PBEsol on HSE06 geometries gives the P_Si-Ga_Si complex in α-quartz silica (P3221) (charge +1, spin 1/2, about C1 symmetry, nucleus: Ga with 4 O at 1.75 to 1.92 Å, part of the defect, 1.92 Å from the atom with the most spin) (remark: HSE06, which gave the structure, may spread the hole too far) a N↑ − N↓ in the atom's Voronoi cell of -0.005 electrons.
transition-state theory with Eckart tunneling on ωB97M-V//ωB97X-D3(BJ) predicts that the gas-phase ligand exchange Ru(Me-amd)2(CO)2 + BCl3 → Ru(Me-amd)Cl(CO)2 + BCl2N(C(CH3)(NCH3))(CH3) (Me-amd: N,N'-dimethylacetamidinate) (remark: not checked against measurements; overstated, as the saddle lies below the reactants) has a base-10 logarithm of the limiting high-pressure rate constant k∞ in cm³ molecule⁻¹ s⁻¹ at 100 °C of -11.9, a base-10 logarithm of the limiting high-pressure rate constant k∞ in cm³ molecule⁻¹ s⁻¹ at 200 °C of -12.8, a base-10 logarithm of the limiting high-pressure rate constant k∞ in cm³ molecule⁻¹ s⁻¹ at 300 °C of -13.3 and a base-10 logarithm of the limiting high-pressure rate constant k∞ in cm³ molecule⁻¹ s⁻¹ at 400 °C of -13.6.
PBEsol predicts that vacancy-compensated Mg-doped Pca2₁ HfO2, Mg on 6.25% of cation sites and vacancies on 3.12% of O sites (biaxially strained (-2%) (001) film, single Hf30Mg2O62 SQS, coherent polarization reversal by exchange of the polar and nonpolar spacer layers) (remark: not checked against measurements) has a ΔEsw (switching barrier) of 62.4 meV per formula unit, an energy of the polarization-reversed state with respect to the starting state, for a fixed dopant arrangement of 48.1 meV per formula unit and a spontaneous polarization Ps (half the switched charge along c) of 49.3 μC/cm².
PBEsol on r²SCAN geometries gives Ge diffusion by exchange with a vacancy in diniobium nitride (Nb2N) (P-31m) (occupying the Nb lattice site, associated with a missing Nb atom) (remark: not checked against measurements) a vacancy–solute binding energy, positive for attraction of 0.75 eV.
r²SCAN+rVV10 gives the reaction Ga(CH3)2* → GaCH3* + CH3(g) (desorption of a radical) at a surface Sb atom on otherwise clean GaSb(110) surface (surface cell area 1.58 nm²) a Ga-C bond length before breaking of 1.96 Å.
r²SCAN + T-matrix and Boltzmann transport predicts that Cd on In's site in bixbyite In2O3 (Ia-3) (C2-symmetric In site, charge -1, no free-carrier scattering, 1e20 defects/cm³) (remark: this method missed its lab check on dopants that give free carriers; the defect's scattering is probably a little low) has a mean phonon relaxation rate due to defect scattering at 0.5 THz of 0.0043 ns⁻¹, a mean phonon relaxation rate due to defect scattering at 1 THz of 0.073 ns⁻¹, a mean phonon relaxation rate due to defect scattering at 1.5 THz of 0.45 ns⁻¹, a mean phonon relaxation rate due to defect scattering at 2 THz of 2.3 ns⁻¹, a mean phonon relaxation rate due to defect scattering at 3 THz of 20 ns⁻¹ and a mean phonon relaxation rate due to defect scattering at 4 THz of 22 ns⁻¹.
r²SCAN gives a Ga atom (bonded to 6 O; to 5 O without the defect; 3.67 Å from the defect) at an O vacancy with one H 2.4 Å away (charge -1; as H on metal; the missing O was bonded to 3 Ga; the metals nearest to the vacant site are Ga at 1.4 Å, Zn at 2.0 Å, Ga at 2.3 Å, Zn at 3.0 Å and Ga at 3.2 Å) in amorphous mixed oxide of indium, gallium and zinc in the atomic proportions 1:2:1 (remark: such values missed their lab check; a learned potential made the glass; metals trap two of the electrons, and in HSE06 such forms are almost never as stable as charge +1) a ⁷¹Ga NMR quadrupolar coupling parameter C_Q of 16.1 MHz and an asymmetry parameter η of the electric field gradient tensor of 0.46.
HSE06 on r²SCAN geometries predicts that an O atom (bonded to 3 Ga; 3.02 Å from the defect) at interstitial H (charge +1; as a hydroxyl; nearest metals Ga at 2.4 Å, Ga at 2.4 Å, Ga at 2.8 Å, Zn at 2.9 Å and Ga at 3.0 Å) in amorphous mixed oxide of indium, gallium and zinc in the atomic proportions 1:4:1 (remark: such values missed their lab check; a learned potential made the glass; the sign means little, as η is near 1) has a nuclear quadrupole coupling constant C_Q of ¹⁷O of 3.42 MHz.
HISS predicts that the V_Ga-F_O complex in monoclinic gallium oxide (with the Ga site 4-coordinated by O (⟨d⟩ = 1.84 Å) and the O site 3-coordinated by Ga (⟨d⟩ = 1.91 Å), net spin moment 1 μ_B at q = -1, 0 μ_B at q = -2, q = -2 metastable) has a ΔQ (-1/-2) of 2.56 amu^½ Å and a largest atom displacement on changing charge state, -1/-2 of 0.20 Å.
r²SCAN with HSE06 band edges predicts that the Mg_i defect in orthorhombic strontium bismuth tantalate (Cmc21) (at the chemical-potential limit giving the lowest formation energy, Δμ(Mg) = -3.72 eV (elemental reference)) (remark: a lower state may be missing; not checked against measurements) has a formation energy (charge +2, Fermi level at VBM) of -3.06 eV, a formation energy (charge 0, Fermi level at VBM) of 4.34 eV and a defect formation energy at mid-gap of 0.71 eV.
BEEF-vdW on rescaled rev-vdW-DF2 geometries gives F out-diffusion at the Si-terminated C49-TiSi2(021) surface (axes a < c < b, 1.2 F atoms/nm², from its most stable site 2.37 to 4.73 Å deep to that up to 2.37 Å deep) (remark: not checked against measurements; the real surface would probably be partly covered by its own adatoms; metastable, as a structure with a displaced host atom lies lower; a lower route may have been missed) an overall ΔE‡ (no ZPE correction) of 0.01 eV.
HSE06 on r²SCAN geometries gives an O atom (bonded to 3 In and 1 Zn; 3.47 Å from the defect) at an O vacancy with one H 3.2 Å away (charge -1; as H on metal; the missing O was bonded to 1 In, 1 Ga and 2 Zn; the metals nearest to the vacant site are Ga at 1.5 Å, In at 1.9 Å, Zn at 2.2 Å, In at 3.0 Å and In at 3.6 Å) in amorphous mixed oxide of indium, gallium and zinc in the atomic proportions 2:1:2 (remark: such values missed their lab check; a learned potential made the glass; metals trap two of the electrons, and in HSE06 such forms are almost never as stable as charge +1) a nuclear quadrupole coupling constant C_Q of ¹⁷O of -2.19 MHz.
PBEsol on HSE06 geometries gives the N_O-N_O complex in cubic yttrium oxide (Ia-3) (charge +1, spin 1/2, about C2 symmetry, nucleus: N with 1 N at 1.38 Å and 3 Y at 2.27 to 2.48 Å, part of the defect and with the most spin, mean of 2 alike) a ¹⁴N isotropic hyperfine coupling constant of 6.88 MHz, a dipolar hyperfine coupling T of ¹⁴N (A∥ = A_iso + 2T) of 19.9 MHz, a quadrupolar coupling constant CQ for nitrogen-14 of -3.96 MHz and a N↑ − N↓ in the atom's Voronoi cell of 0.424 electrons.
transition-state theory on RPBE with r²SCAN+rVV10's prefactor predicts that an isolated Cu adatom on Al(111) whose top layer contains Pb at a fraction of 1/4 (remark: not checked against measurements; the adatom is metastable, as it's lower once it enters or rearranges the surface; the added element's arrangement is assumed; the prefactor is assumed, and may be tenfold off) has a rate per path of the adatom exchange mechanism with a surface-layer atom at 25 °C of 78000 s⁻¹, a rate per path of the adatom exchange mechanism with a surface-layer atom at 100 °C of 2.7e+06 s⁻¹, a rate per path of the adatom exchange mechanism with a surface-layer atom at 250 °C of 1.6e+08 s⁻¹ and a rate per path of the adatom exchange mechanism with a surface-layer atom at 400 °C of 1.5e+09 s⁻¹.
HSE06 gives Ta on Hf's site next to a vacancy of O in HfZrO4 (Pc) (polar orthorhombic phase, Hf and Zr in alternate (001) planes, charge 0, spin 1/2, on the O site with 2 Hf and 2 Zr at a mean 2.19 Å, about C1 symmetry, nucleus: O with 2 Hf at 2.03 to 2.13 Å and 1 Zr at 2.16 Å, 3.5 Å from the atom with the most spin) a principal component of A(¹⁷O) with the smallest absolute value of -2.60 MHz, a ¹⁷O HFC principal value Aii (second largest in magnitude) of -2.76 MHz, a principal component of A(¹⁷O) with the largest absolute value of -7.26 MHz and a core-polarization contribution to the ¹⁷O isotropic hyperfine coupling constant of 1.04 MHz.
r²SCAN+rVV10 gives acetic acid adsorbed on diamond(111), with one H on each top C atom (non-dissociative adsorption, θ = 1.14 nm⁻²) a deformation energy of the surface of 0.00 eV, an adsorbate strain energy (distortion/interaction analysis) of 0.00 eV, an adsorbate-slab interaction energy, excluding deformation energies of -0.29 eV and an Ec^nl contribution to E_ads of -0.21 eV.
rev-vdW-DF2//r²SCAN+rVV10 gives the reaction Sb2(g) → Sb2* (adsorption of a growth species) on clean InP(001)-2×4 with heterodimers (2.77 nm² surface cell) (remark: not checked against measurements; a bond of the slab itself opens) an adsorption energy (negative if bound) of -3.08 eV.
r²SCAN gives a Zn atom (neighbours O at 1.91, 1.93, 1.99 and 2.05 Å; nearest metal Zn at 2.97 Å; 2.57 Å from the defect) at interstitial H (charge +1; as a hydroxyl; nearest metals Ga at 2.4 Å, Ga at 2.6 Å, Zn at 2.6 Å, Ga at 2.6 Å and Zn at 3.2 Å) in amorphous Ga-Zn-O with Ga:Zn = 2:1 (remark: such values missed their lab check; a learned potential made the glass) a ⁶⁷Zn NQCC (C_Q) of 10.8 MHz and an asymmetry parameter η of the electric field gradient tensor of 0.21.
harmonic transition-state theory on RPBE//rev-vdW-DF2 predicts that the Cl-transfer step from adsorbed RhCl(PF3)2 to the Rh(100) surface, RhCl(PF3)2* → Rh(PF3)2* + Cl* (remark: a bond is so stretched that an adsorbate may be little more than its pieces; it probably has a faster way to split) has a log10 kf(200 °C) in s⁻¹ of 9.9, a log10 kf(300 °C) in s⁻¹ of 10.3 and a log10 kf(400 °C) in s⁻¹ of 10.5.
RPBE//rev-vdW-DF2 gives Cu(acac)2 adsorbed on Al-terminated θ-CuAl2(001) precovered with 15.9 Al per nm² (1.83 nm² cell, acac: acetylacetonate) (remark: the same calculation in rev-vdW-DF2 missed its lab check on clean surfaces; a bond is so stretched that an adsorbate may be little more than its pieces; an adsorbed state may be short-lived; it may split as it lands; the surface itself rearranges; the clean surface was searched harder than the layer) a ΔE_ads relative to the clean surface (positive = weaker adsorption) of -0.36 eV.
DD-PBE0 on HSE06 geometries gives the N_O-F_O complex in monoclinic zirconia (charge +1, spin 1/2, on the O site with 3 Zr at a mean 2.09 Å and the O site with 3 Zr at a mean 2.09 Å, about C1 symmetry, nucleus: O with 3 Zr at 2.05 to 2.19 Å, 2.8 Å from the atom with the most spin) (remark: this charge is never the stable one) a ¹⁷O isotropic hyperfine coupling constant of -9.35 MHz, an anisotropic part b of the ¹⁷O hyperfine interaction (A∥ = a_iso + 2b) of -5.35 MHz, a ¹⁷O quadrupole coupling constant of -0.72 MHz and a N↑ − N↓ in the atom's Voronoi cell of 0.032 electrons.
ωB97M-V//ωB97X-D3(BJ) gives the gas-phase ligand exchange Ir(CH3)F5 + Al(CH3)3 → Ir(CH3)2F4 + Al(CH3)2F (remark: not checked against measurements; DFT didn't confirm the whole path; strong spin-orbit coupling is left out) a H(TS) − H(separated reactants) at 298 K, quartet path, step 2 of 2 of -296.5 kJ/mol.
r²SCAN gives a Ga vacancy with added H near the interface of Al2O3 on GaN(0001) (0.8 Å into the GaN from interface 1, the Ga face, (0001), of GaN against Al2O3) (remark: one site in one model; one charge is only metastable; includes a wider rearrangement of the stack; a broken-symmetry spin state; the same calculation in HSE06 missed its lab check) an ε(+1/0) − E_VBM, GaN of -0.19 eV.
r²SCAN + T-matrix and Boltzmann transport gives the C_O defect in alpha-alumina (R-3c) (neutral defect with 2 unpaired electrons, concentration 1 × 10²⁰ cm⁻³, directionally averaged) (remark: this method missed its lab check; leaves out scattering by the defect's spin or reorientation) a κL (300 K, defect mass perturbation only) of 39.4 W/m·K and a κ_lat at 300 K with the defect modeled as a pure force-constant perturbation of 36.9 W/m·K.